First-principles data

FePdF6 [R-3, rhombohedral]; SCAN; electronic density of states near the Fermi level (within about 0.2 eV): 0.365 states/eV per atom; spin polarisation in the vicinity of the Fermi level: 82.88 %; maximum local spin moment: 4.205 μB
C7H6N4Te3 [P-1, triclinic]; rVV10; polycrystalline shear modulus in the Voigt-Reuss-Hill approximation: 4.12 GPa; Young's modulus E in the Hill approximation: 11.11 GPa; Poisson's ratio from the Hill-averaged bulk and shear moduli: 0.350